MS2 predicts that Hf3Fe3PbGe2 [P-62m] (remark: doubtful: it includes the strain energy of another functional's geometry) has an energy of mixing from HfFeGe and HfFePb in the P-62m structure of 48.26 meV/atom.